{"compound": "C₇H₁₁KO₉S", "space_group": "P-1", "method": "r2SCAN+rVV10", "nearest neighbours (H–O) [Å]": 0.97, "nearest neighbours (H–C) [Å]": 1.08, "nearest neighbours (C–O) [Å]": 1.24, "nearest neighbours (C–C) [Å]": 1.38, "nearest neighbours (O–S) [Å]": 1.45, "nearest neighbours (K–O) [Å]": 2.63}
{"compound": "Cs₂BaP₄O₁₂", "space_group": "I-4", "method": "r²SCAN", "nearest neighbours (P–O) [Å]": 1.48, "nearest neighbours (Ba–O) [Å]": 2.73, "nearest neighbours (Cs–O) [Å]": 3.06}
{"compound": "C15H12N4O2", "space_group": "P-1", "method": "r2SCAN+rVV10", "nearest neighbours (H–O) [Å]": 0.97, "nearest neighbours (H–N) [Å]": 1.02, "nearest neighbours (C–H) [Å]": 1.08, "nearest neighbours (C–N) [Å]": 1.16, "nearest neighbours (C–O) [Å]": 1.23, "nearest neighbours (C–C) [Å]": 1.39}
{"compound": "CaBiO₂F", "space_group": "P2₁/m", "method": "r²SCAN", "nearest neighbours (Bi–O) [Å]": 2.05, "nearest neighbours (Ca–F) [Å]": 2.29}
{"compound": "Y₂ZnS₄", "space_group": "Fd-3m", "method": "r²SCAN", "nearest neighbours (Zn–S) [Å]": 2.40, "nearest neighbours (Y–S) [Å]": 2.73}
{"compound": "C20H17NO", "space_group": "P-1", "method": "r2SCAN+rVV10", "nearest neighbours (C–H) [Å]": 1.08, "nearest neighbours (C–O) [Å]": 1.22, "nearest neighbours (C–N) [Å]": 1.33, "nearest neighbours (C–C) [Å]": 1.39}
{"compound": "TiCrFe", "space_group": "Amm2", "method": "r²SCAN", "nearest neighbours (Cr–Cr) [Å]": 2.34, "nearest neighbours (Cr–Fe) [Å]": 2.37, "nearest neighbours (Fe–Fe) [Å]": 2.37, "nearest neighbours (Ti–Cr) [Å]": 2.75, "nearest neighbours (Ti–Fe) [Å]": 2.77}
{"compound": "C₁₆H₁₂Cl₂N₄Zn", "space_group": "P-1", "method": "r2SCAN+rVV10", "nearest neighbours (C–H) [Å]": 1.08, "nearest neighbours (C–N) [Å]": 1.31, "nearest neighbours (Zn–N) [Å]": 2.06, "nearest neighbours (Zn–Cl) [Å]": 2.23}
{"compound": "Rb₄Ge₃B₆O₁₇", "space_group": "Cc", "method": "r²SCAN", "nearest neighbours (B–O) [Å]": 1.35, "nearest neighbours (Ge–O) [Å]": 1.73, "nearest neighbours (Rb–O) [Å]": 2.90}
{"compound": "Bi₂ZnCrO₆", "space_group": "Cm", "method": "r2SCAN+U", "nearest neighbours (Cr–O) [Å]": 1.75, "nearest neighbours (Zn–O) [Å]": 1.91, "nearest neighbours (Bi–O) [Å]": 2.27}
{"compound": "RbPuBrCl3", "space_group": "C2/m", "method": "r2SCAN+U", "nearest neighbours (Pu–Cl) [Å]": 2.69, "nearest neighbours (Pu–Br) [Å]": 2.96, "nearest neighbours (Rb–Cl) [Å]": 3.23}
{"compound": "CeNiSb2", "space_group": "P21/m", "method": "r²SCAN", "nearest neighbours (Ni–Sb) [Å]": 2.52, "nearest neighbours (Ce–Ni) [Å]": 3.03, "nearest neighbours (Sb–Sb) [Å]": 3.11}